Relaxed structures from a DFT study of the etch step (*Ge)2GeI2 + HI(g) → (*Ge)GeI3 + *GeH (HI breaking the Ge-Ge back bond; once the site has reacted with 1 HI) on Ge(100)-(2×1), with one H on each dimer atom

They can include metastable forms, forms that only their symmetry keeps from distorting, and reference structures, such as a clean host or a free molecule. Many lattices were held, and may come from another functional. Learned potentials proposed many of the starting structures, and made any amorphous part.

A slab (56 Ge, 24 H and 2 I atoms), relaxed in r2SCAN+rVV10 with the first 32 atoms held:
82
Lattice="11.3135 0 0 0 11.3135 0 0 0 25" pbc="T T F"
H 3.677 0.849 6.007
H 9.331 0.846 6
H 4.808 1.98 6.007
H 10.467 1.982 6
H 0.846 3.674 6
H 6.505 3.677 6.007
H 1.982 4.811 6
H 7.637 4.808 6.007
H 3.674 6.503 6
H 9.334 6.505 6.007
H 4.811 7.639 6
H 10.465 7.637 6.007
H 0.849 9.334 6.007
H 6.503 9.331 6
H 1.98 10.465 6.007
H 7.639 10.467 6
Ge 2.828 0 6.937
Ge 8.485 0 6.937
Ge 0 2.828 6.937
Ge 5.657 2.828 6.937
Ge 2.828 5.657 6.937
Ge 8.485 5.657 6.937
Ge 0 8.485 6.937
Ge 5.657 8.485 6.937
Ge 1.414 1.414 8.352
Ge 7.071 1.414 8.352
Ge 4.243 4.243 8.352
Ge 9.899 4.243 8.352
Ge 1.414 7.071 8.352
Ge 7.071 7.071 8.352
Ge 4.243 9.899 8.352
Ge 9.899 9.899 8.352
Ge 5.671 11.303 9.746
Ge 11.287 0.026 9.766
Ge 2.835 2.85 9.762
Ge 8.517 2.802 9.766
Ge 0.006 5.644 9.767
Ge 5.628 5.685 9.771
Ge 2.85 8.463 9.765
Ge 8.474 8.468 9.765
Ge 4.277 1.432 11.122
Ge 7.076 4.246 11.094
Ge 1.409 9.896 11.092
Ge 1.452 4.276 11.215
Ge 9.866 7.024 11.161
Ge 7.056 9.882 11.186
Ge 9.905 1.424 11.276
Ge 4.236 7.076 11.28
Ge 2.828 0.019 12.444
Ge 5.723 2.842 12.514
Ge 0.003 8.461 12.462
Ge 8.418 5.604 12.58
Ge 8.434 11.263 12.646
Ge 0.046 2.908 12.662
Ge 5.631 8.547 12.697
Ge 2.813 5.677 12.755
Ge 1.494 1.388 13.96
Ge 7.013 1.415 14.029
Ge 4.295 4.119 14.023
Ge 7.115 7.112 14.045
Ge 9.942 9.814 13.953
Ge 4.131 10.009 14.027
Ge 9.879 4.303 14.07
Ge 1.323 7.181 14.082
H 9.98 1.312 14.762
Ge 8.925 2.365 15.204
Ge 0.447 10.873 15.181
Ge 5.124 0.523 15.31
Ge 3.345 2.276 15.308
Ge 10.768 6.206 15.34
Ge 9.016 7.994 15.313
Ge 2.205 9.143 15.273
Ge 5.706 5.602 15.384
H 0.059 11.257 16.628
H 8.936 2.273 16.734
H 2.948 2.687 16.741
H 8.63 8.42 16.746
H 5.502 0.129 16.754
H 11.137 5.847 16.796
H 2.476 8.976 16.777
I 3.952 6.537 16.994
I 7.295 4.732 17.203

A slab (56 Ge, 25 H and 3 I atoms), relaxed in r2SCAN+rVV10 with the first 32 atoms held:
84
Lattice="11.3135 0 0 0 11.3135 0 0 0 25" pbc="T T F"
H 3.677 0.849 6.007
H 9.331 0.846 6
H 4.808 1.98 6.007
H 10.467 1.982 6
H 0.846 3.674 6
H 6.505 3.677 6.007
H 1.982 4.811 6
H 7.637 4.808 6.007
H 3.674 6.503 6
H 9.334 6.505 6.007
H 4.811 7.639 6
H 10.465 7.637 6.007
H 0.849 9.334 6.007
H 6.503 9.331 6
H 1.98 10.465 6.007
H 7.639 10.467 6
Ge 2.828 0 6.937
Ge 8.485 0 6.937
Ge 0 2.828 6.937
Ge 5.657 2.828 6.937
Ge 2.828 5.657 6.937
Ge 8.485 5.657 6.937
Ge 0 8.485 6.937
Ge 5.657 8.485 6.937
Ge 1.414 1.414 8.352
Ge 7.071 1.414 8.352
Ge 4.243 4.243 8.352
Ge 9.899 4.243 8.352
Ge 1.414 7.071 8.352
Ge 7.071 7.071 8.352
Ge 4.243 9.899 8.352
Ge 9.899 9.899 8.352
Ge 0.009 5.644 9.746
Ge 5.668 -0.001 9.777
Ge 11.288 0.025 9.764
Ge 2.844 2.84 9.764
Ge 8.511 2.795 9.765
Ge 5.629 5.683 9.767
Ge 2.853 8.461 9.762
Ge 8.461 8.485 9.763
Ge 7.063 4.235 11.091
Ge 9.881 7.043 11.117
Ge 1.419 9.903 11.086
Ge 4.285 1.458 11.173
Ge 1.425 4.25 11.184
Ge 7.044 9.87 11.227
Ge 9.892 1.408 11.272
Ge 4.24 7.076 11.274
Ge 11.291 8.494 12.441
Ge 8.481 5.582 12.497
Ge 2.851 11.305 12.46
Ge 0.05 2.867 12.649
Ge 5.701 2.916 12.597
Ge 2.757 5.686 12.682
Ge 8.414 11.284 12.675
Ge 5.64 8.493 12.753
Ge 1.495 1.356 13.955
Ge 9.903 4.3 14.019
Ge 7.209 7 14.01
Ge 1.303 7.183 14.014
Ge 9.932 9.826 13.968
Ge 7.011 1.454 14.081
Ge 4.175 4.222 14.062
Ge 4.138 9.986 14.078
H 9.981 1.366 14.974
Ge 0.456 10.847 15.2
Ge 5.105 0.547 15.335
Ge 3.311 2.293 15.309
Ge 8.908 2.451 15.254
Ge 10.792 6.191 15.299
Ge 9.04 7.966 15.296
Ge 2.187 9.086 15.273
Ge 5.692 5.648 15.404
H 2.874 2.646 16.744
H 11.184 5.812 16.742
H 8.626 8.359 16.73
H 0.085 11.23 16.651
H 5.459 0.184 16.794
H 8.885 2.595 16.777
H 2.364 8.765 16.767
I 5.019 7.58 16.963
I 6.344 4.016 17.31
H 3.771 4.697 18.434
I 2.228 4.89 18.907

A slab (56 Ge, 25 H and 3 I atoms), relaxed in r2SCAN+rVV10 with the first 32 atoms held:
84
Lattice="11.3135 0 0 0 11.3135 0 0 0 25" pbc="T T F"
H 3.677 0.849 6.007
H 9.331 0.846 6
H 4.808 1.98 6.007
H 10.467 1.982 6
H 0.846 3.674 6
H 6.505 3.677 6.007
H 1.982 4.811 6
H 7.637 4.808 6.007
H 3.674 6.503 6
H 9.334 6.505 6.007
H 4.811 7.639 6
H 10.465 7.637 6.007
H 0.849 9.334 6.007
H 6.503 9.331 6
H 1.98 10.465 6.007
H 7.639 10.467 6
Ge 2.828 0 6.937
Ge 8.485 0 6.937
Ge 0 2.828 6.937
Ge 5.657 2.828 6.937
Ge 2.828 5.657 6.937
Ge 8.485 5.657 6.937
Ge 0 8.485 6.937
Ge 5.657 8.485 6.937
Ge 1.414 1.414 8.352
Ge 7.071 1.414 8.352
Ge 4.243 4.243 8.352
Ge 9.899 4.243 8.352
Ge 1.414 7.071 8.352
Ge 7.071 7.071 8.352
Ge 4.243 9.899 8.352
Ge 9.899 9.899 8.352
Ge 11.295 0.024 9.76
Ge 8.514 2.816 9.765
Ge 2.81 2.851 9.76
Ge 11.297 5.649 9.781
Ge 5.639 5.693 9.766
Ge 2.868 8.463 9.757
Ge 8.466 8.477 9.775
Ge 5.679 11.28 9.759
Ge 4.251 1.405 11.086
Ge 7.077 4.262 11.097
Ge 1.43 9.898 11.073
Ge 1.41 4.262 11.227
Ge 9.846 7.048 11.189
Ge 7.076 9.869 11.247
Ge 9.903 1.419 11.252
Ge 4.268 7.095 11.277
Ge 5.686 2.822 12.424
Ge 0.032 8.483 12.445
Ge 2.834 0 12.456
Ge 8.403 5.608 12.633
Ge 0.01 2.858 12.692
Ge 2.818 5.684 12.673
Ge 8.486 11.278 12.67
Ge 5.641 8.536 12.8
Ge 7.014 1.448 13.946
Ge 4.296 4.166 13.886
Ge 1.513 1.384 13.973
Ge 1.377 7.176 14.016
Ge 10.048 9.873 13.958
Ge 9.865 4.288 14.083
Ge 4.147 10.038 14.09
Ge 7.204 7.152 14.204
H 5.344 5.006 14.639
Ge 3.354 2.378 15.225
Ge 5.117 0.641 15.265
Ge 10.872 6.177 15.299
Ge 9.215 8.036 15.316
Ge 2.273 9.062 15.316
Ge 0.545 10.859 15.26
Ge 8.355 2.871 15.369
H 7.332 3.73 16.128
H 9.133 2.031 16.401
Ge 6.241 6.703 16.574
H 5.485 0.454 16.748
H 2.937 2.738 16.663
H 11.281 5.841 16.749
H 0.104 11.242 16.692
H 8.948 8.493 16.76
H 2.603 8.703 16.776
I 3.966 5.724 17.289
I 6.015 9.088 17.485
I 7.944 5.698 18.235

A slab (56 Ge, 25 H and 3 I atoms), relaxed in r2SCAN+rVV10 with the first 32 atoms held:
84
Lattice="11.3135 0 0 0 11.3135 0 0 0 25" pbc="T T F"
H 3.677 0.849 6.007
H 9.331 0.846 6
H 4.808 1.98 6.007
H 10.467 1.982 6
H 0.846 3.674 6
H 6.505 3.677 6.007
H 1.982 4.811 6
H 7.637 4.808 6.007
H 3.674 6.503 6
H 9.334 6.505 6.007
H 4.811 7.639 6
H 10.465 7.637 6.007
H 0.849 9.334 6.007
H 6.503 9.331 6
H 1.98 10.465 6.007
H 7.639 10.467 6
Ge 2.828 0 6.937
Ge 8.485 0 6.937
Ge 0 2.828 6.937
Ge 5.657 2.828 6.937
Ge 2.828 5.657 6.937
Ge 8.485 5.657 6.937
Ge 0 8.485 6.937
Ge 5.657 8.485 6.937
Ge 1.414 1.414 8.352
Ge 7.071 1.414 8.352
Ge 4.243 4.243 8.352
Ge 9.899 4.243 8.352
Ge 1.414 7.071 8.352
Ge 7.071 7.071 8.352
Ge 4.243 9.899 8.352
Ge 9.899 9.899 8.352
Ge 5.673 11.303 9.745
Ge 11.288 0.025 9.765
Ge 8.519 2.802 9.765
Ge 2.832 2.85 9.762
Ge 0.002 5.646 9.773
Ge 5.631 5.683 9.77
Ge 2.851 8.461 9.763
Ge 8.475 8.468 9.764
Ge 4.275 1.43 11.117
Ge 7.081 4.248 11.093
Ge 1.409 9.893 11.088
Ge 1.448 4.272 11.219
Ge 9.859 7.026 11.172
Ge 7.063 9.885 11.184
Ge 9.907 1.421 11.274
Ge 4.24 7.076 11.275
Ge 2.825 0.018 12.439
Ge 5.73 2.835 12.502
Ge 0.003 8.465 12.464
Ge 8.406 5.607 12.596
Ge 8.444 11.259 12.65
Ge 0.04 2.902 12.667
Ge 2.818 5.677 12.748
Ge 5.632 8.553 12.687
Ge 1.496 1.383 13.963
Ge 7.015 1.411 14.022
Ge 4.3 4.108 14.006
Ge 9.952 9.815 13.966
Ge 4.136 10.012 14.016
Ge 9.874 4.3 14.079
Ge 7.101 7.131 14.06
Ge 1.327 7.177 14.075
H 9.968 1.316 14.846
Ge 8.9 2.377 15.229
Ge 0.468 10.862 15.194
Ge 5.125 0.524 15.304
Ge 3.35 2.273 15.297
Ge 10.77 6.207 15.338
Ge 9.02 7.996 15.322
Ge 2.229 9.128 15.27
Ge 5.686 5.599 15.388
H 0.083 11.244 16.642
H 5.496 0.129 16.747
H 2.959 2.69 16.73
H 8.848 2.325 16.759
H 11.141 5.853 16.796
H 8.648 8.417 16.757
H 2.541 8.946 16.766
I 3.796 6.334 17.003
I 7.292 4.827 17.232
H 5.397 8.077 18.238
I 6.345 9.154 19.017

A slab (56 Ge, 25 H and 3 I atoms), relaxed in r2SCAN+rVV10 with the first 32 atoms held:
84
Lattice="11.3135 0 0 0 11.3135 0 0 0 25" pbc="T T F"
H 3.677 0.849 6.007
H 9.331 0.846 6
H 4.808 1.98 6.007
H 10.467 1.982 6
H 0.846 3.674 6
H 6.505 3.677 6.007
H 1.982 4.811 6
H 7.637 4.808 6.007
H 3.674 6.503 6
H 9.334 6.505 6.007
H 4.811 7.639 6
H 10.465 7.637 6.007
H 0.849 9.334 6.007
H 6.503 9.331 6
H 1.98 10.465 6.007
H 7.639 10.467 6
Ge 2.828 0 6.937
Ge 8.485 0 6.937
Ge 0 2.828 6.937
Ge 5.657 2.828 6.937
Ge 2.828 5.657 6.937
Ge 8.485 5.657 6.937
Ge 0 8.485 6.937
Ge 5.657 8.485 6.937
Ge 1.414 1.414 8.352
Ge 7.071 1.414 8.352
Ge 4.243 4.243 8.352
Ge 9.899 4.243 8.352
Ge 1.414 7.071 8.352
Ge 7.071 7.071 8.352
Ge 4.243 9.899 8.352
Ge 9.899 9.899 8.352
Ge 5.672 11.303 9.746
Ge 11.287 0.026 9.766
Ge 2.834 2.849 9.762
Ge 8.518 2.801 9.765
Ge 0.003 5.645 9.772
Ge 5.63 5.683 9.771
Ge 2.85 8.461 9.763
Ge 8.475 8.469 9.764
Ge 4.274 1.427 11.12
Ge 7.077 4.245 11.093
Ge 1.407 9.893 11.089
Ge 1.448 4.27 11.217
Ge 9.859 7.026 11.169
Ge 7.06 9.883 11.184
Ge 9.904 1.421 11.277
Ge 4.237 7.075 11.276
Ge 2.824 0.014 12.441
Ge 5.725 2.836 12.507
Ge 11.312 8.466 12.464
Ge 8.407 5.605 12.59
Ge 0.044 2.9 12.666
Ge 2.811 5.677 12.746
Ge 5.628 8.552 12.69
Ge 8.435 11.261 12.651
Ge 1.498 1.381 13.963
Ge 7.007 1.411 14.03
Ge 4.289 4.109 14.006
Ge 9.946 9.818 13.964
Ge 4.13 10.009 14.023
Ge 9.874 4.299 14.072
Ge 7.102 7.124 14.054
Ge 1.32 7.176 14.076
H 9.971 1.313 14.805
Ge 8.91 2.368 15.216
Ge 0.463 10.861 15.192
Ge 5.118 0.521 15.315
Ge 3.342 2.278 15.307
Ge 10.766 6.203 15.341
Ge 9.014 7.994 15.318
Ge 2.218 9.125 15.273
Ge 5.657 5.62 15.379
H 0.076 11.247 16.638
H 8.89 2.299 16.746
H 2.936 2.704 16.73
H 5.498 0.118 16.754
H 11.138 5.846 16.796
H 8.638 8.422 16.752
H 2.512 8.948 16.77
I 3.857 6.409 17.025
I 7.302 4.803 17.197
H 5.523 3.251 18.627
I 4.683 2.236 19.583

A slab (56 Ge, 25 H and 3 I atoms), relaxed in r2SCAN+rVV10 with the first 32 atoms held:
84
Lattice="11.3135 0 0 0 11.3135 0 0 0 25" pbc="T T F"
H 3.677 0.849 6.007
H 9.331 0.846 6
H 4.808 1.98 6.007
H 10.467 1.982 6
H 0.846 3.674 6
H 6.505 3.677 6.007
H 1.982 4.811 6
H 7.637 4.808 6.007
H 3.674 6.503 6
H 9.334 6.505 6.007
H 4.811 7.639 6
H 10.465 7.637 6.007
H 0.849 9.334 6.007
H 6.503 9.331 6
H 1.98 10.465 6.007
H 7.639 10.467 6
Ge 2.828 0 6.937
Ge 8.485 0 6.937
Ge 0 2.828 6.937
Ge 5.657 2.828 6.937
Ge 2.828 5.657 6.937
Ge 8.485 5.657 6.937
Ge 0 8.485 6.937
Ge 5.657 8.485 6.937
Ge 1.414 1.414 8.352
Ge 7.071 1.414 8.352
Ge 4.243 4.243 8.352
Ge 9.899 4.243 8.352
Ge 1.414 7.071 8.352
Ge 7.071 7.071 8.352
Ge 4.243 9.899 8.352
Ge 9.899 9.899 8.352
Ge 5.672 11.303 9.745
Ge 11.289 0.028 9.762
Ge 8.522 2.803 9.764
Ge 2.83 2.85 9.763
Ge 0.003 5.642 9.777
Ge 5.632 5.682 9.767
Ge 2.85 8.462 9.762
Ge 8.478 8.464 9.763
Ge 4.271 1.429 11.117
Ge 7.086 4.25 11.09
Ge 1.41 9.898 11.085
Ge 1.443 4.263 11.23
Ge 9.857 7.022 11.176
Ge 7.067 9.883 11.177
Ge 9.914 1.427 11.273
Ge 4.233 7.068 11.268
Ge 2.818 0.025 12.446
Ge 5.736 2.833 12.491
Ge 0.008 8.465 12.454
Ge 8.404 5.602 12.607
Ge 8.458 11.258 12.631
Ge 0.035 2.902 12.693
Ge 5.628 8.548 12.667
Ge 2.822 5.665 12.752
Ge 1.498 1.383 13.992
Ge 7.029 1.404 13.991
Ge 4.32 4.1 14.01
Ge 9.963 9.824 13.95
Ge 4.136 9.999 13.998
Ge 9.865 4.302 14.111
Ge 7.081 7.133 14.053
Ge 1.325 7.173 14.067
H 9.963 1.314 14.946
Ge 8.872 2.377 15.246
Ge 0.477 10.846 15.204
Ge 5.155 0.497 15.273
Ge 3.392 2.251 15.295
Ge 10.751 6.243 15.336
Ge 8.999 8.021 15.294
Ge 2.238 9.113 15.264
Ge 5.673 5.608 15.411
H 5.535 0.105 16.719
H 3.072 2.648 16.747
H 8.637 8.455 16.731
H 0.082 11.201 16.656
H 8.691 2.334 16.765
H 11.111 5.966 16.808
H 2.56 8.923 16.756
I 3.766 6.279 17.035
I 7.336 4.925 17.248
H 1.495 4.206 17.861
I 0.302 3.162 18.199

A slab (56 Ge, 25 H and 3 I atoms), relaxed in r2SCAN+rVV10 with the first 32 atoms held:
84
Lattice="11.3135 0 0 0 11.3135 0 0 0 25" pbc="T T F"
H 3.677 0.849 6.007
H 9.331 0.846 6
H 4.808 1.98 6.007
H 10.467 1.982 6
H 0.846 3.674 6
H 6.505 3.677 6.007
H 1.982 4.811 6
H 7.637 4.808 6.007
H 3.674 6.503 6
H 9.334 6.505 6.007
H 4.811 7.639 6
H 10.465 7.637 6.007
H 0.849 9.334 6.007
H 6.503 9.331 6
H 1.98 10.465 6.007
H 7.639 10.467 6
Ge 2.828 0 6.937
Ge 8.485 0 6.937
Ge 0 2.828 6.937
Ge 5.657 2.828 6.937
Ge 2.828 5.657 6.937
Ge 8.485 5.657 6.937
Ge 0 8.485 6.937
Ge 5.657 8.485 6.937
Ge 1.414 1.414 8.352
Ge 7.071 1.414 8.352
Ge 4.243 4.243 8.352
Ge 9.899 4.243 8.352
Ge 1.414 7.071 8.352
Ge 7.071 7.071 8.352
Ge 4.243 9.899 8.352
Ge 9.899 9.899 8.352
Ge 5.667 0.015 9.779
Ge 11.291 0.017 9.757
Ge 2.836 2.848 9.773
Ge 8.498 2.799 9.765
Ge 0.032 5.636 9.756
Ge 5.623 5.673 9.763
Ge 2.853 8.442 9.757
Ge 8.464 8.503 9.758
Ge 7.053 4.238 11.097
Ge 9.907 7.061 11.085
Ge 1.418 9.881 11.067
Ge 9.896 1.41 11.25
Ge 4.272 1.472 11.184
Ge 1.446 4.243 11.243
Ge 7.056 9.906 11.226
Ge 4.225 7.044 11.275
Ge 8.491 5.628 12.429
Ge 2.839 11.279 12.432
Ge 0.005 8.477 12.451
Ge 5.71 2.909 12.631
Ge 0.036 2.83 12.663
Ge 5.639 8.494 12.666
Ge 8.466 11.301 12.69
Ge 2.789 5.664 12.795
Ge 1.443 1.26 13.942
Ge 9.867 4.297 13.946
Ge 7.15 7.023 13.892
Ge 9.939 9.799 13.97
Ge 4.144 9.933 14.003
Ge 7.029 1.442 14.076
Ge 1.285 7.16 14.077
Ge 4.167 4.102 14.204
H 6.301 5.987 14.649
Ge 8.944 7.962 15.224
Ge 0.465 10.765 15.248
Ge 5.138 0.436 15.285
Ge 3.277 2.088 15.3
Ge 10.68 6.197 15.254
Ge 2.261 9.036 15.297
Ge 8.422 2.97 15.363
H 7.531 4.006 16.068
H 9.24 2.228 16.438
Ge 4.616 5.044 16.583
H 5.485 0.02 16.73
H 2.823 2.34 16.747
H 10.865 5.827 16.736
H 8.585 8.378 16.663
H 0.089 11.205 16.68
H 2.629 8.707 16.756
I 5.615 7.297 17.338
I 2.221 5.276 17.464
I 5.6 3.306 18.219

A slab (56 Ge, 25 H and 3 I atoms), relaxed in r2SCAN+rVV10 with the first 32 atoms held:
84
Lattice="11.3135 0 0 0 11.3135 0 0 0 25" pbc="T T F"
H 3.677 0.848 6.007
H 9.331 0.846 6
H 4.808 1.98 6.007
H 10.467 1.982 6
H 0.846 3.674 6
H 6.505 3.677 6.007
H 1.982 4.811 6
H 7.637 4.808 6.007
H 3.674 6.503 6
H 9.334 6.505 6.007
H 4.811 7.639 6
H 10.465 7.637 6.007
H 0.848 9.334 6.007
H 6.503 9.331 6
H 1.98 10.465 6.007
H 7.639 10.467 6
Ge 2.828 0 6.937
Ge 8.485 0 6.937
Ge 0 2.828 6.937
Ge 5.657 2.828 6.937
Ge 2.828 5.657 6.937
Ge 8.485 5.657 6.937
Ge 0 8.485 6.937
Ge 5.657 8.485 6.937
Ge 1.414 1.414 8.352
Ge 7.071 1.414 8.352
Ge 4.243 4.243 8.352
Ge 9.899 4.243 8.352
Ge 1.414 7.071 8.352
Ge 7.071 7.071 8.352
Ge 4.243 9.899 8.352
Ge 9.899 9.899 8.352
Ge 11.293 0.024 9.758
Ge 8.512 2.816 9.766
Ge 2.809 2.851 9.759
Ge 11.295 5.647 9.779
Ge 5.641 5.69 9.767
Ge 2.87 8.462 9.757
Ge 8.465 8.479 9.775
Ge 5.677 11.281 9.76
Ge 4.25 1.407 11.089
Ge 7.073 4.257 11.104
Ge 1.428 9.896 11.069
Ge 1.403 4.256 11.224
Ge 9.84 7.042 11.186
Ge 7.07 9.867 11.249
Ge 9.899 1.417 11.251
Ge 4.268 7.09 11.277
Ge 5.684 2.818 12.437
Ge 0.033 8.475 12.437
Ge 2.834 11.307 12.452
Ge 8.405 5.603 12.635
Ge 0.01 2.845 12.69
Ge 2.814 5.674 12.663
Ge 8.484 11.277 12.672
Ge 5.649 8.524 12.802
Ge 4.282 4.163 13.89
Ge 10.052 9.867 13.949
Ge 1.511 1.371 13.972
Ge 7.015 1.444 13.961
Ge 1.379 7.168 14.006
Ge 9.873 4.282 14.079
Ge 4.151 10.029 14.081
Ge 7.211 7.145 14.215
H 5.309 5.023 14.646
Ge 3.344 2.372 15.228
Ge 5.109 0.634 15.265
Ge 10.878 6.173 15.291
Ge 9.224 8.036 15.315
Ge 2.281 9.048 15.307
Ge 0.548 10.845 15.253
Ge 8.304 2.935 15.368
H 7.232 3.874 15.948
H 8.972 2.187 16.537
Ge 6.257 6.689 16.589
H 2.925 2.727 16.667
H 11.297 5.824 16.735
H 0.109 11.225 16.686
H 5.471 0.444 16.751
H 8.975 8.493 16.762
H 2.608 8.68 16.767
I 4.006 5.691 17.346
I 6.021 9.083 17.475
I 8.001 5.702 18.214
